Computed values

Ag4Mn3O8 (space group R32) by r2SCAN+U -> atomic volume 11.8 Å^3/atom
Zr3Rh2CuAl3 (space group P-62m) by r²SCAN -> ratio of absorption cross-section to particle volume for a small sphere suspended in water at wavelengths of 400 to 700 nm 13 μm²/μm³, ratio of absorption cross-section to particle volume for a small sphere suspended in water at wavelengths of 700 to 1350 nm 3.5 μm²/μm³
AgTi4S8 (space group F-43m) by r²SCAN -> Re(ε) at 633 nm 6.0, imaginary part of the dielectric constant at a wavelength of 633 nm 11
ZrSnBr6 (space group C2/m) by r2SCAN+rVV10 -> atomic volume 32.7 Å^3/atom
PtBiSb (space group P2_13) by r²SCAN -> CIELAB lightness L* 82, a* value 0.00, b* coordinate in CIELAB colour space -2, metric chroma C*ab 2
Pt12ZnSb3 (space group P4/mmm) by r²SCAN -> interband contribution to ε2 at 0.5 eV 25, interband contribution to ε2 at 0.75 eV 24, interband contribution to ε2 at 1 eV 19, interband contribution to ε2 at 1.25 eV 20, interband contribution to ε2 at 1.5 eV 25, interband contribution to ε2 at 2 eV 32
AuSnS2 (space group R-3m) by r2SCAN+rVV10 -> 5d-projected electron count per Au site in the occupied bands 9.5, gold 5d band centre (filled states only, Fermi level at zero) -3.95 eV, 5s-projected electron count per Sn site in the occupied bands 1.6, tin 5s band centre (filled states only, Fermi level at zero) -6.71 eV, 5p-projected electron count per Sn site in the occupied bands 1.8, 3p-projected electron count per S site in the occupied bands 4.6
Rh2ZnIn (space group Fm-3m) by r²SCAN -> interband contribution to ε2 at 3 eV 11, interband contribution to ε2 at 5 eV 4.4
LaIr2Zn4 (space group P4_2/mnm) by r²SCAN -> rigidity modulus 25.7 GPa, elastic modulus 72.0 GPa, ν 0.40, ρ_calc 10.8 g/cm3, bulk modulus (K) 120 GPa, elastic anisotropy index Aᵁ 1.4
Ba2LaWO6 (space group P2_1/c) by r2SCAN+U shifted to the HSE06 gap -> calculated absorption edge offset above Eg 0.64 eV, optical absorption edge at 10 μm⁻¹ (direct transitions only) 1.64 eV, α_dir(589 nm) 0.12 per μm, η_max of an ideal 0.5 μm thick solar cell (direct transitions only) 10.2 %
Ba2PtSi (space group P21/m) by r²SCAN -> principal component of the electric field gradient at the silicon site -2.31 ×10²¹ V/m², (Vxx − Vyy)/Vzz at the Si site 0.08
K2YPuO4 (space group P2/m) by r²SCAN -> atomic volume 16.7 Å^3/atom
MnNb4S8 (space group P6_3/mmc) by r²SCAN -> interband contribution to ε2 at 3 eV 10, interband contribution to ε2 at 5 eV 11
La3Y2Mg (space group P4/mmm) by r²SCAN -> closest La–Mg contact distance 3.42 Å, closest La–Y contact distance 3.66 Å
Sc5HfSb6 (space group C2/m) by r2SCAN+rVV10 -> density of states at the Fermi level 0.24 per eV per atom
Y4CuS3 (space group Cmmm) by r²SCAN -> bulk resistivity times mean free path along the axis where the product is largest 21.8 ×10⁻¹⁶ Ω m²